First-principles data

compound; symmetry; system; functional; result
CaMgOS; P63mc; -; MACE-MPA-0 (machine-learned potential); atomic volume 18.4 Å^3/atom
HfFeGe; No. 194; -; MACE-MPA-0 (machine-learned potential); minimum optical phonon frequency ω_min at the Γ point (imaginary modes negative) -92.84 cm^-1
Nb4O5; No. 137; +1.2% isotropic strain within the (100) plane; vdW-DF-cx; mean density of states in a window of roughly ±0.4 eV centred on EF 0.345 states/eV per atom
Ag4Bi3SbO4S4; No. 107; -; r²SCAN; conduction-band effective mass 0.27 m₀